DFT (r2SCAN) predicts that an In atom (bonded to 5 O; 3.64 Å from the defect) at an O vacancy (charge +2; the missing O was bonded to 4 In; nearest metals In at 2.4 Å, In at 2.4 Å, In at 2.6 Å, In at 2.7 Å and In at 3.6 Å) in amorphous In-Zn-O with In:Zn = 5:1 (remark: such values missed their lab check, which had only other elements; a learned potential made the glass) has a QCC C_Q for In-115 of -325 MHz and an asymmetry ηQ of the quadrupole coupling tensor of 0.16.

hybrid DFT (HSE06) gives a carbon atom occupying an aluminum lattice site adjacent to a zinc atom occupying an aluminum lattice site in alpha-alumina (R-3c, #167) (charge -1, spin 1/2, about C1 symmetry, nucleus: Al with 6 O at 1.75 to 2.12 Å, 3.09 Å from the atom with the most spin) (remark: the sign means little, as η is near 1) an aluminum-27 nuclear quadrupole coupling eQV_zz/h of -7.80 MHz and an asymmetry of the EFG tensor of 0.90.

r²SCAN+rVV10 predicts that In_6/β-Si3N4(0001) (bare surface) (lowest in energy among the heaped or upright isomers) (remark: the surface is metastable, as it has a lower form) has a minimum In-In interatomic distance in the cluster of 2.83 Å, a shortest distance to a surface N atom of 2.14 Å, a sum of the Bader charges of the cluster atoms of 2.95 e, a Hirshfeld-partitioned net spin moment on the supported cluster of 1.1 μB and a cluster adhesion energy referenced to the unrelaxed gas-phase cluster in its supported shape (positive means bound) of 12.86 eV.

DFT (r2SCAN) gives an In atom (bonded to 5 O; 3.84 Å from the defect) at an O vacancy (charge +2; the missing O was bonded to 1 In, 1 Ga and 1 Zn; nearest metals In at 2.1 Å, Ga at 2.1 Å, Zn at 2.4 Å, In at 3.2 Å and Ga at 3.3 Å) in a-In–Ga–Zn–O with cation ratio In:Ga:Zn = 3:1:1 (remark: such values missed their lab check, which had only other elements; a learned potential made the glass) a QCC C_Q for In-115 of -121 MHz and an asymmetry ηQ of the quadrupole coupling tensor of 0.35.

r²SCAN+rVV10 gives the removal of one surface atom as NH3(g) on GaN(0001) with every outermost Ga singly capped (OH:H2O = 3:1), after adsorptive uptake of 5.7 HF nm⁻² (simulation cell with a 1.05 nm² cross-section parallel to the surface) (remark: not checked against measurements; a rebuilt layer, which a real surface needn't reach; an upper bound; the polar slab has an unscreened field; the starting surface has a lower form) a ΔE_removal at the most favorable site found, with any ligands drawn from the surface of 1.39 eV.

PBEsol on r²SCAN geometries predicts that an additional molybdenum atom in the amorphous TeO2 matrix (defect charge +2, EF at mid-gap, mean over cells (lowest-energy site in each)) (remark: not checked against measurements; a learned potential made the glass) has a dissolution energy relative to bulk Mo of -1.48 eV and an incorporation energy relative to an isolated Mo atom of -8.60 eV.

HSE06 ΔSCF on r²SCAN+rVV10 geometries predicts that a C atom (in a molecule with no bond to the surface; bonded to H, 2 C and Hf; one of 5 alike) of intact adsorbed HfCp(NMe2)3 on OH- and H-passivated Si(100)-2×1 (one of each per dimer, OH lining one side of the row and H the other) (adsorbed at a surface density of 0.85 × 10¹⁴ per cm²) (remark: its lab check passed, but had no case like this; the surface is metastable, as it has a lower form) has a C 1s binding energy (referenced to the vacuum level of the adsorbate-free surface, calibrated to one measured line) of 289.81 eV.

optB88-vdW//rev-vdW-DF2 gives the reaction Cu(hfac)2(g) + 7/3 Al(CH3)3(g) → CuAl2(s) + 1/3 Al(hfac)(CH3)2(g) + CF2CCHCCF(g) + 19/3 CH3F(g) + 10/3 CO(g) + 2/3 HF(g) (hfac: hexafluoroacetylacetonate) (remark: this method missed its lab check, putting depositions too far uphill) an electronic contribution to the reaction energy of 6.24 eV, a reaction free energy at 200 °C with each gas at 1 bar of 0.00 eV, a reaction free energy at 300 °C with each gas at 1 bar of -1.24 eV and a reaction free energy at 400 °C with each gas at 1 bar of -2.46 eV.

hybrid DFT (HSE06) predicts that a silver atom occupying a zinc lattice site adjacent to a magnesium atom occupying a zinc lattice site in wurtzite zinc oxide (charge +1, spin 1, about C1 symmetry, nucleus: Zn with 4 O at 1.95 to 2.03 Å, 3.31 Å from the atom with the most spin) has a quadrupole coupling constant of ⁶⁷Zn of 13.3 MHz, an asymmetry of the EFG tensor of 0.34, an atomic spin population (Voronoi partitioning) of 0.003 electrons, a PAW-sphere s spin population of the atom of -0.003 electrons, a Np↑ − Np↓ in the atom's PAW sphere of -0.002 electrons and an atomic d spin population ρd (PAW sphere) of 0.008 electrons.

DFT (r2SCAN) gives a silicon atom occupying a hafnium lattice site adjacent to a tantalum atom occupying a hafnium lattice site in ordered Hf0.5Zr0.5O2 (Pc, #7) (polar orthorhombic phase, Hf and Zr in alternate (001) planes, charge -1, atom: O with 1 Ta at 1.93 Å, 2 Zr at 2.12 to 2.22 Å and 1 O at 2.44 Å, 1.9 Å from the defect) a ground-state q_Bader(O) of -1.26 e and an O Bader charge variation ΔQ with respect to the perfect lattice of 0.08 e.

hybrid DFT (HSE06) gives an O vacancy with added 2 F near the interface of SiO2 on Si0.75Ge0.25(001) strained to Si (z = 0.4 Å into amorphous SiO2, with z = 0 at interface 1) (remark: one site in one model; not checked against measurements) a binding energy of 2 F relative to free atoms (positive = bound), in charge state +2 before and after of 11.26 eV, a binding energy of 2 F relative to free atoms (positive = bound), in charge state 0 before and after of 9.84 eV, an Eb relative to 2 isolated F atoms (Eb > 0 if bound), EF at the valence band maximum of Si0.75Ge0.25 of 9.84 eV, an energy released on binding 2 free F atoms, EF at mid-gap of Si0.75Ge0.25 of 9.84 eV and a dissociation energy into 2 free F atoms, Fermi level at the CBM of Si0.75Ge0.25 of 9.84 eV.

HISS gives a silicon dangling bond back-bonded to three N atoms with an S atom added, near the interface of SiO2 on Si3N4 (z = 6.8 Å into amorphous Si3N4, with z = 0 at interface 1) (remark: one site in one model; the site was built around H, so may be tight; a lower structure may be missing; the passivant also bonds to other atoms; not checked against measurements) a passivation ΔE (exothermic negative) for atom exchange with orthorhombic S8, Fermi level at mid-gap in amorphous Si3N4 of 0.62 eV and a H2S passivation energy with H2 as by-product, negative when exothermic, Fermi level mid-gap in amorphous Si3N4 of 1.12 eV.